HSE06 gives Cs3PS4 in #217 a theoretical band gap of 3.78 eV.

r2SCAN predicts that CuCo3S4 in #121 has a net magnetic moment of 0.25 μB/atom.